{"formula": "B–N bond breaking in the BN model cluster B(NH2)(OH)–NHB(NH2)2 by H3PO4 in water", "case": "associative attack at 1 molar etchant, with 3 more water molecules included explicitly", "xc": "ωB97M-V/C-PCM//B3LYP-D4", "remark": "this method missed its lab check", "ΔG(separated reactants → reactant complex) at 25 °C [kJ mol⁻¹]": 12.5, "ΔG‡(TS1) vs. separated reactants (B–O formation + H transfer, 25 °C) [kJ mol⁻¹]": 28.5, "ΔG of the first intermediate (adduct) vs. separated reactants at 25 °C [kJ mol⁻¹]": -15.1, "Gibbs free energy change from the isolated reactants to the second transition state (involving 2 H transfers) at 25 °C [kJ mol⁻¹]": 8.7, "Gibbs free energy of the second intermediate (adduct) relative to the separated reactants at 25 °C [kJ mol⁻¹]": -32.5, "relative Gibbs energy of TS3 (B-N scission, 25 °C, separated reactants = 0) [kJ mol⁻¹]": 11.0}
{"formula": "amorphous 1:3:6 indium-gallium-zinc oxide", "case": "O atom (neighbours Ga at 1.90 Å (which has 4 O), Zn at 2.02 Å (4 O), In at 2.10 Å (5 O), Zn at 2.41 Å (5 O); 2.47 Å from the defect) at an O vacancy (charge 0; the missing O was bonded to 1 In, 1 Ga and 2 Zn; nearest metals Zn at 1.6 Å, Zn at 1.7 Å, In at 2.2 Å, Ga at 2.4 Å and Zn at 2.8 Å)", "xc": "HSE06 on r2SCAN geometries", "remark": "such values missed their lab check; a learned potential made the glass", "¹⁷O QCC (C_Q) [MHz]": 4.89, "asymmetry parameter η of the electric field gradient tensor": 0.38}
{"formula": "diffusion of the interstitial B in bulk C11b WSi2", "xc": "DFT (PBEsol)", "remark": "not checked against measurements", "migration energy barrier [eV]": 1.54}
{"formula": "amorphous In-Zn oxide (In:Zn = 1:3)", "case": "O atom (neighbours Zn at 1.95 Å (which has 4 O), Zn at 1.97 Å (4 O), Zn at 2.08 Å (5 O), Zn at 2.12 Å (5 O)), defect-free, quenched sample 7, rearranged to a lower form, 1 eV broadening, energy scale calibrated to ZnO's measured peak", "xc": "r2SCAN with half a core hole", "remark": "such values missed their lab check; a learned potential made the glass", "photon energy at which the O K-edge absorption cross section first reaches 0.25 Mb [eV]": 531.30, "normalized first moment of the O K-edge XAS spectrum over 528–548 eV [eV]": 538.73, "location of the 1st of 2 maxima in the O K-edge absorption cross-section [eV]": 534.6, "O K-edge XAS peak position (peak 2 of 2) [eV]": 540.2}
{"formula": "pre-reaction adduct of WOF4 and CH3C(O)OH on the gas-phase protolysis path yielding WO(CH3C(O)O)F3 + HF", "case": "spin singlet", "xc": "ωB97X-D3(BJ)", "entropy difference ΔS vs. free reactants (298 K, 1 bar) [J/(mol K)]": -156.7, "net Hirshfeld charge on the first reactant moiety [e]": -0.18}
{"formula": "Ni2Al3", "sg": "P-3m1", "case": "Cl bound to the Ni vacancy, chlorine absorbed from gaseous Cl2 at a site bordered by 4 Al, counting the cost of creating the vacancy by moving one Ni to its elemental phase", "xc": "r2SCAN+rVV10 on rescaled r2SCAN geometries", "remark": "not checked against measurements", "E_sol (no ZPE) [eV]": 2.48, "energy of solution corrected for zero-point vibrations using r2SCAN frequencies [eV]": 2.51}
{"formula": "zinc-blende ZnS", "sg": "F-43m", "case": "Cl on S's site next to interstitial H, charge 0, C2v symmetry", "xc": "RPBE at r2SCAN's lattice", "mean H–Zn distance over 2 neighbors of the defect H atom in a 64-site cell with one k-point [angstrom]": 1.705, "mean Cl–Zn distance over 2 neighbors of the defect Cl atom in a 64-site cell with one k-point [angstrom]": 2.371}
{"formula": "SiH2I2(ads) on Si-terminated t-MoSi2(112) (Br precoverage = 6.5 nm⁻²)", "case": "simulation cell of 1.24 nm² in the surface plane", "xc": "rev-vdW-DF2", "remark": "the surface itself rearranges; the layer has a lower arrangement that the search missed", "q_Bader(ads) [e]": 0.02, "change in work function due to adsorption [eV]": 0.10, "highest unscaled harmonic adsorbate frequency ω_max [cm^-1]": 2201}
{"formula": "reaction cyclo[CH(SiCl2)CHCHCHCH]* → cyclo[CH(SiCl)CHCHCHCH]* + Cl* on Si-terminated HfSi(210) (axes b < c < a)", "xc": "optB88-vdW//rev-vdW-DF2", "remark": "not checked against measurements", "ΔE_r (each adsorbed species calculated separately) [eV]": -0.42}
{"formula": "reaction Ni(dmap)2* → Ni(CH3N(CH3)CH2C(CH3)O)(dmap)* + H* on Ni/Si-terminated NiSi(111)", "case": "dmap: 1-dimethylamino-2-propoxide", "xc": "r2SCAN+rVV10//rev-vdW-DF2", "remark": "the same calculation in rev-vdW-DF2 missed its lab check", "forward activation barrier from the adsorbed reactant [eV]": 1.96, "transition-state energy relative to the gas-phase reactant [eV]": -3.11}
{"formula": "gas-phase reaction CoCp2 + Si(NH2)4 → Co(NH2)Cp + Si(NH2)3(cyclo[CHCHCHCHCH])", "case": "second reactant: a molecular model of an amino group; surface modeled: silicon nitride", "xc": "ωB97M-V//ωB97X-D3(BJ)", "remark": "another of the model's groups binds in the highest saddle, which may lie too low", "Eckart transmission coefficient κ of the highest transition state at 100 °C on the quartet path": 1, "Eckart transmission coefficient κ of the highest transition state at 200 °C on the quartet path": 1, "Eckart transmission coefficient κ of the highest transition state at 300 °C on the quartet path": 1, "Eckart transmission coefficient κ of the highest transition state at 400 °C on the quartet path": 1}
{"formula": "ordered Ga0.25Al0.75P", "sg": "P-43m", "case": "W_Al, ordered alloy, at the chemical-potential limit that minimizes the defect formation energy, μ_W = -0.43 eV and μ_Al = -1.08 eV referenced to the elements", "xc": "r2SCAN with HSE06 band edges", "remark": "not checked against measurements", "defect formation energy ΔH_D,q (q = +2, E_F = E_V) [eV]": 1.49, "defect formation energy ΔH_D,q (q = +1, E_F = E_V) [eV]": 1.62, "defect formation energy ΔH_D,q (q = 0, E_F = E_V) [eV]": 3.08, "defect formation energy ΔH_D,q (q = -1, E_F = E_V) [eV]": 5.22, "defect formation energy ΔH_D,q (q = -2, E_F = E_V) [eV]": 8.09, "formation energy with the Fermi level at midgap [eV]": 2.78}
{"formula": "reaction Rh(hfac)(CO)2* → Rh(CO)2* + hfac* on Rh(211) precovered with 5.6 NH per nm²", "case": "1.78 nm² cell, hfac: hexafluoroacetylacetonate", "xc": "harmonic transition-state theory on RPBE//rev-vdW-DF2", "remark": "a lower path may have been missed; may be too fast, as any rise to the separated fragments isn't counted; DFT didn't follow the whole path", "log10(s_r) at 300 °C, with s_r the reactive sticking coefficient without blocking by the layer": -9.8}
{"formula": "wurtzite Zn0.67Mg0.33O with Si on 4.17% of the cation sites and compensating vacancies on 4.17% of the cation sites", "case": "stress-free, one quasi-random Zn28Mg16Si2O48 cell", "xc": "hybrid DFT (HSE06)", "remark": "the same calculation in r2SCAN+rVV10 missed its lab check", "high-frequency dielectric constant perpendicular to the c axis": 3.22, "ε_zz^∞ (z ∥ c)": 3.27}
{"formula": "interstitial oxygen near the interface of SiO2 on Si3N4", "case": "in a-Si3N4, 1.4 Å from interface 2, bonded to 2 Si when q = +2 and to 2 Si when q = -2, E_F − E_VBM(a-Si3N4) = 0, O2 molecular reference", "xc": "HISS", "remark": "one site in one model; not checked against measurements", "E^f (q = 0) [eV]": -0.40}
{"formula": "an extra Cl atom in amorphous Mo2C", "case": "mean over cells", "xc": "DFT (r2SCAN)", "remark": "not checked against measurements; a site's energy may be too low, if the glass itself settled; a most stable site has a host atom moved to another place, and a lower one may have been missed; an unconverged hop may be higher; the glass itself settled at a site, which makes this unsure; a learned potential made the glass", "zero-point vibrational energy correction to the activation energy of diffusion [eV]": -0.01}
{"formula": "NH3* + F* -> NH2* + HF* on Al/Cu-terminated θ CuAl2 (101)", "xc": "rev-vdW-DF2", "remark": "this method missed its lab check; a lower minimum lies just before the saddle", "ΔE‡ from the separately adsorbed reactants [eV]": 1.35}
{"formula": "GaAs (F-43m) with Hg on 1.56% of the Ga sites (3.4×10²⁰ cm⁻³)", "case": "periodic array of neutral dopants, at the undoped r2SCAN lattice", "xc": "DFT (r2SCAN)", "remark": "the same calculation in HSE06 missed its lab check", "Δm*_opt/m*_opt due to SOC (undoped host, rigid bands, same p) [%]": 23}
{"formula": "Tl-substituted Si3Ge (P-4m2, 12.5% of the Ge sublattice, dopant concentration 1.5×10²¹ cm⁻³)", "case": "long-range-ordered alloy, regularly spaced neutral dopants, constrained to the pristine r2SCAN cell, no SO coupling", "xc": "LAK on r2SCAN geometries", "remark": "the same calculation in HSE06 missed its lab check", "optical effective mass of the undoped host at the same hole concentration in the rigid-band approximation [m_0]": 0.389, "ħω_p (unscreened, undoped host in the RBA, equal hole density) [eV]": 2.31}
{"formula": "V_O with added N near the a-Hf0.5Zr0.5O2/a-SiO2 interface", "case": "a-Hf0.5Zr0.5O2 side of interface 1, d = 1.2 Å", "xc": "hybrid DFT (HSE06)", "remark": "one site in one model; the defect moves or rebonds away from this site", "integrated spin density in charge state +1 [μ_B]": 0.00, "nearest-neighbor distance of the N atom, to O, charge state +1 [angstrom]": 1.491, "intrinsic atomic orbital charge, N atom, q = +1 [e]": -0.61}
{"formula": "H2 on the Ni-terminated (100) surface of δ-Ni2Si (axes b < a < c) bearing 5.7 SiCl species per nm²", "case": "simulation cell of 1.05 nm² in the surface plane", "xc": "rev-vdW-DF2", "d(H_ads–Ni_surf), shortest [angstrom]": 1.65, "H–H bond distance in the adsorbate [angstrom]": 0.85}
{"formula": "nitrogen substituting for oxygen together with added hydrogen near the amorphous Al2O3/amorphous InGaZnO4 interface", "case": "a-InGaZnO4 side of interface 2, d = 6.6 Å", "xc": "hybrid DFT (HSE06)", "remark": "one site in one model; the glass itself may hold the carrier; the passivant doesn't stay bonded at the defect; includes a wider rearrangement of the stack; an unsure charge correction; its depth differs with its charge; this method missed its lab check", "thermodynamic charge-state transition energy (+6/0) measured from the valence band top of amorphous InGaZnO4 [eV]": 1.93}
{"formula": "gas-phase ligand exchange V(N(CH3)2)4 + AlCl3 → V(N(CH3)2)3Cl + Al(N(CH3)2)Cl2", "xc": "collision theory for hard spheres 5 Å across", "remark": "not checked against measurements; no saddle was found, and the real rate may be far lower; the pair may be trapped as a complex", "log10 rate constant (upper bound, cm3 molecule-1 s-1, 100 °C, high-P limit)": -9.6, "log10 rate constant (upper bound, cm3 molecule-1 s-1, 200 °C, high-P limit)": -9.6, "log10 rate constant (upper bound, cm3 molecule-1 s-1, 300 °C, high-P limit)": -9.5, "log10 rate constant (upper bound, cm3 molecule-1 s-1, 400 °C, high-P limit)": -9.5}
{"formula": "MgO", "sg": "Fm-3m", "case": "Al on Mg's site next to interstitial H, charge +1, spin 1/2, about Cs symmetry, nucleus: Al with 6 O at 1.89 to 1.99 Å, part of the defect, 3.5 Å from the atom with the most spin", "xc": "hybrid DFT (HSE06)", "remark": "this charge is never the stable one; the isotropic part lacks core polarization", "isotropic hyperfine parameter a for ²⁷Al [MHz]": 8.93, "axial part b of the aluminum-27 hyperfine interaction (A∥ = A_iso + 2b) [MHz]": 1.05}
{"formula": "Ge–O bond cleavage in Ge(OH)3-OSiH3 (a cluster model of SiGe oxide) by H3PO4 in aqueous solution", "case": "associative attack at 1 molar etchant, with 4 more water molecules included explicitly", "xc": "ωB97M-V/C-PCM//B3LYP-D4", "remark": "this method missed its lab check", "Gibbs free energy of the product complex relative to the separated reactants at 25 °C [kJ mol⁻¹]": 23.3}
{"formula": "the first transition state in the aqueous cleavage of the Si-Ge bond of SiH2(GeH3)-GeH3 (a cluster model of SiGe) by F⁻", "case": "6 further explicit waters, etchant at 1 mol/L, associative path; at this point: Si-F forms", "xc": "B3LYP-D4/C-PCM", "length of the Si–Ge bond to the leaving group [angstrom]": 2.387, "imaginary frequency magnitude [cm^-1]": 109, "bond-forming Si–F distance [angstrom]": 2.142, "angle between the forming bond and the leaving-group bond [°]": 86}
{"formula": "gas-phase abstraction Sc(Me-amd)3 + H → Sc(CH3NC(CH3)NCH2)(Me-amd)2 + H2", "case": "Me-amd: N,N'-dimethylacetamidinate", "xc": "PW6B95-D3(BJ)//ωB97X-D3(BJ)", "remark": "the same calculation in ωB97M-V missed its lab check on activation energies", "Δ‡H at 298 K (doublet PES, referenced to separated reactants) [kJ mol⁻¹]": -6.9}
{"formula": "gallium mononitride", "case": "Fe_Ga-N_i, charge +1, spin 5/2, about C1 symmetry, nucleus: Ga with 4 N at 1.90 to 2.01 Å, 3.47 Å from the atom with the most spin", "xc": "PBEsol on HSE06 geometries", "remark": "a state with opposed spins is lower; not HSE06's ground state", "C_Q(⁶⁹Ga) [MHz]": 46.5, "integrated spin magnetization in the atom's Voronoi volume [electrons]": 0.042}
{"formula": "O interstitial in amorphous In-Ga-Zn-O (In:Ga:Zn = 3:1:2)", "xc": "HSE06 (relaxed in HSE06)", "remark": "a learned potential made the glass; not checked against measurements, and a related check on crystals missed", "standard deviation of the (0/-2) charge transition level over sites [eV]": 0.14, "standard deviation over sites of the (0/-2) transition level above the valence band maximum [eV]": 0.15}
{"formula": "metal-ferroelectric-metal stack of (111)-oriented Pca2_1 Hf0.5Zr0.5O2 and Pt(111) electrodes at zero bias", "case": "10 cation layers, ordered alloy, fcc Pt strained to match the film, abrupt interfaces, single domain, polarization referenced to cubic fluorite, layers numbered along the polarization direction", "xc": "r2SCAN+rVV10", "remark": "not checked against measurements; an electrode reconstructed", "g(E_F) for cation layer 1 [per eV per cation]": 0.028, "g(E_F) for cation layer 2 [per eV per cation]": 0.0018, "g(E_F) for cation layer 3 [per eV per cation]": 9.1e-05, "g(E_F) for cation layer 4 [per eV per cation]": 5e-06, "g(E_F) for cation layer 5 [per eV per cation]": 2.9e-07, "g(E_F) for cation layer 6 [per eV per cation]": 3.5e-07}
{"formula": "cubic boron nitride", "case": "Sr_B", "xc": "DD-RSH-CAM", "remark": "this charge state isn't settled", "r_min(Sr–N), charge state q = +3 [angstrom]": 2.04, "Sr displacement from the ideal lattice site, charge state +3 [angstrom]": 0.01, "r_min(Sr–N), charge state q = +2 [angstrom]": 2.03, "Sr displacement from the ideal lattice site, charge state +2 [angstrom]": 0.11, "r_min(Sr–N), charge state q = +1 [angstrom]": 1.98, "Sr displacement from the ideal lattice site, charge state +1 [angstrom]": 0.26}
{"formula": "regular As-As bond with added H and OH near the interface of Al2O3 on As-terminated In0.5Ga0.5As(001)", "case": "in the In0.5Ga0.5As, 1.2 Å away from interface 1 with Al2O3, top (001) face, arsenic termination", "xc": "TASK", "remark": "one site in one model; shallow levels aren't counted; a lower structure may be missing; includes a wider rearrangement of the stack", "stable charge state across the In0.5Ga0.5As band gap [e]": 0.00}